Simulation summary

compound  symmetry  case  theory  remark  result
3R-molybdenum disulphide  No. 160  Ge$_\text{Mo}$, 1 in 16  MS1  doubtful: the moment doesn't fit the electron count, so bands are partly filled on this k-mesh  net μ$_{spin}$ per cell 1.895 μB; maximum spin magnetic moment on a single atom 0.232 μB
InNaK$_2$P$_2$  No. 15  V$_\text{K}^{×}$, 24-atom cell  HSEsol  doubtful  net μ$_{spin}$ per cell 0.000 μB; maximum spin magnetic moment on a single atom 0.045 μB
Li$_2$H$_4$O$_2$BrI  No. 25  V$_\text{H}^{×}$ (site 1 of 2), 40-atom cell  vdW-DF2  -  net μ$_{spin}$ per cell 1 μB; maximum spin magnetic moment on a single atom 0.316 μB
strontium orthostannate (Sr$_2$SnO$_4$)  No. 138  Si$_\text{O}$ (site 1 of 3), 1 in 16  DFT-r2SCAN  doubtful: the moment doesn't fit the electron count, so bands are partly filled on this k-mesh  net μ$_{spin}$ per cell 1.375 μB; maximum spin magnetic moment on a single atom 0.115 μB
Co$_8$NbMg$_3$  No. 156  V$_\text{Mg}^{×}$ (next to 12 Co and 4 Mg), 36-atom cell  r²SCAN+rVV10  doubtful  net μ$_{spin}$ per cell 37 μB
PtBa  No. 194  Al$_\text{Pt}$, 25% Al  DFT-PBEsol  doubtful  net μ$_{spin}$ per cell 0.110 μB; maximum spin magnetic moment on a single atom 0.007 μB
AlAgGeSe$_4$  No. 82  Ag$_\text{Ge}^{×}$, 35-atom cell  DFT-r2SCAN  -  net μ$_{spin}$ per cell 1.069 μB; maximum spin magnetic moment on a single atom 0.117 μB
CsGaH4  Pnma  neutral Ga vacancy, 48-atom cell  TASK  -  net μ$_{spin}$ per cell 1 μB; maximum spin magnetic moment on a single atom 0.015 μB
Au$_3$Pd$_{12}$Mn  No. 123  Cu$_\text{Pd}$ (site 5 of 5), 1 in 24  DFT-r2SCAN  doubtful  net μ$_{spin}$ per cell 11.64 μB
Al7As2Sb5  Cm  neutral Al vacancy (site 7 of 7), 42-atom cell  HISS  doubtful  net μ$_{spin}$ per cell 0.500 μB; maximum spin magnetic moment on a single atom 0.211 μB
AuYO$_2$  No. 166  V$_\text{Au}^{×}$, 28-atom cell  r²SCAN+rVV10  -  net μ$_{spin}$ per cell 1 μB; maximum spin magnetic moment on a single atom 0.080 μB
KFeTi2O6  C2/c  S substituting for O (site 3 of 3), 1 in 24  r²SCAN+rVV10  not the ground state  net μ$_{spin}$ per cell 20 μB; maximum spin magnetic moment on a single atom 3.806 μB
AlFe$_4$VSi$_2$  No. 166  Mo$_\text{V}$, 1 in 4  MS-PBEl  doubtful: the moment doesn't fit the electron count, so bands are partly filled on this k-mesh  net μ$_{spin}$ per cell 0.852 μB; maximum spin magnetic moment on a single atom 0.238 μB
BiTl$_2$NaI$_6$  No. 146  Se$_\text{I}$ (site 1 of 2), 1 in 18  DFT-r2SCAN  -  net μ$_{spin}$ per cell 1 μB; maximum spin magnetic moment on a single atom 0.349 μB
beta-bismuth niobate  -  Gd$_\text{Nb}$ (site 2 of 2), 1 in 4  DFT-r2SCAN  -  net μ$_{spin}$ per cell 7 μB; maximum spin magnetic moment on a single atom 6.750 μB
Li$_2$Cs$_3$Br$_5$  No. 8  S$_\text{Br}$ (3-fold site), 1 in 15  WC  -  net μ$_{spin}$ per cell 1 μB; maximum spin magnetic moment on a single atom 0.737 μB